Ni-Zn-In compound Ni2Zn3In (P6/mmm, hexagonal) by r²SCAN → absorption of a small sphere in water (400 to 700 nm) 13 μm²/μm³, absorption of a small sphere in water (700 to 1350 nm) 9.4 μm²/μm³
silver germanide Ag5Ge (Cmmm, orthorhombic) by r²SCAN → unscreened plasma energy of free electrons 6.92 eV, least unscreened plasma energy over polarisations 6.67 eV, plasmonic quality −ε1/ε2 at 633 nm 1.0, sunlight absorbed by an opaque piece 23 %, daylight through a 10 nm film 30 %, width of hyperbolic range 0.00 eV
rubidium magnesium scandium telluride RbMgScTe3 (P21/m, monoclinic) by r²SCAN+rVV10 → calculated least direct gap with spin-orbit coupling 1.27 eV
potassium copper ruthenium bromide KCu2RuBr8 (P-1, triclinic) by r²SCAN+rVV10 → electron mass (along a) 0.85 m_e, electron mass (at 11° from c) 11 m_e, electron mass (at 6° from the normal to the ac plane) 34 m_e
Sc-Nb-Ni-Sn compound ScNbNi2Sn2 (Pmn21, orthorhombic) by r²SCAN → quadrupole coupling size (Nb) 17.0 MHz, highest NQR line (Nb) 2.82 MHz
Ti-Ir-Cu compound Ti5Ir4Cu (P4/mmm, tetragonal) by r²SCAN → reflectance (450 nm) 46 %, reflectance (550 nm) 43 %, reflectance (633 nm) 39 %, reflectance (650 nm) 39 %
YAcGeO5 (C2/c, monoclinic) by r²SCAN → field gradient Vzz (Y) -20.3 ×10²¹ V/m², field gradient's asymmetry (Y) 0.04, field gradient Vzz (Ac) 54.6 ×10²¹ V/m², field gradient's asymmetry (Ac) 0.75, field gradient Vzz (Ge) 3.02 ×10²¹ V/m², field gradient's asymmetry (Ge) 0.27
radium lanthanum iridium oxide Ra4LaIr3O12 (C2/m, monoclinic) by r²SCAN → electron density of states mass 5.6 m_e, effective density of conduction states at 300 K 3.3e+20 per cm³, distance to the next conduction band of its spin 0.61 eV, hole mass 3.3 m_e, hole density of states mass 6.6 m_e, effective density of valence states at 300 K 4.3e+20 per cm³